DFT results

[strained cells' stresses (r²SCAN+rVV10)] tetragonal AlGa3Au3CuTe8 [No. 81]: longitudinal elastic constant cl (input to AMSET) = 87 GPa
[strained cells' stresses (r²SCAN+rVV10)] triclinic Re5TaTe8 [No. 1], temperature: 600, bands: hse06, carriers: holes, doping: 19: longitudinal elastic constant cl (input to AMSET) = 91 GPa
[strained cells' stresses (r²SCAN+rVV10)] chalcopyrite silver indium disulfide, temperature: 600, bands: hse06, carriers: holes, doping: 19: longitudinal elastic constant cl (input to AMSET) = 80 GPa
[strained cells' stresses (r²SCAN+rVV10)] orthorhombic ScCuSrTe3 [No. 63], temperature: 600, bands: hse06, carriers: electrons, doping: 19: longitudinal elastic constant cl (input to AMSET) = 76 GPa
[r²SCAN] SnGe3O8 [Cmmm], temperature: 300, carriers: electrons, doping: 19: longitudinal elastic constant cl (input to AMSET) = 411 GPa
[strained cells' stresses (r²SCAN)] rhombohedral lead selenohypodiphosphate [No. 148], temperature: 600, bands: hse06, carriers: holes, doping: 19: longitudinal elastic constant cl (input to AMSET) = 24 GPa
[strained cells' stresses (r²SCAN)] monoclinic Se8S [No. 5], temperature: 600, bands: hse06, carriers: holes, doping: 19: longitudinal elastic constant cl (input to AMSET) = 23 GPa
[strained cells' stresses (r²SCAN)] Mg2CdO3 [P-3m1]: longitudinal elastic constant cl (input to AMSET) = 281 GPa
[strained cells' stresses (r²SCAN+rVV10)] 2H-MoTe2 [P63/mmc], temperature: 600, bands: hse06, carriers: holes, doping: 19: longitudinal elastic constant cl (input to AMSET) = 79 GPa
[strained cells' stresses (r²SCAN+rVV10)] BaCu2SnTe4 [Ama2], temperature: 300, bands: hse06, carriers: holes, doping: 19: longitudinal elastic constant cl (input to AMSET) = 59 GPa
[strained cells' stresses (r²SCAN+U+rVV10)] monoclinic CuSeCl5 [No. 5], temperature: 300, bands: hse06, carriers: electrons, doping: 19: longitudinal elastic constant cl (input to AMSET) = 33 GPa
[strained cells' stresses (r²SCAN+rVV10)] cubic CdTe2 [No. 205], temperature: 600, bands: hse06, carriers: electrons, doping: 19: longitudinal elastic constant cl (input to AMSET) = 70 GPa